crystal, space group, method, result
Pt₃Ir₃Cr₂, "Fmmm, orthorhombic", r²SCAN, density 18.45 g/cm³; mean distance to the nearest neighbour 2.715 Å; lattice constant a 7.671 Å; lattice constant b 7.689 Å; lattice constant c 7.726 Å; mean distance from the Pt site to its 12 nearest neighbours 2.721 Å
KHg2PSe4, I222, r²SCAN, density 5.813 g/cm³; mean distance to the nearest neighbour 2.488 Å; lattice constant a 6.431 Å; lattice constant c 8.678 Å; mean distance from the Hg site to its 2 nearest neighbours 2.745 Å